DFT results

| Compound | Space group | System | Theory | WF [eV] |
|---|---|---|---|---|
| tetragonal ordered In0.25Al0.75As (100) surface | I4/mmm, no. 139 | 13.4 Å film | GGA-PBEsol | 4.6 |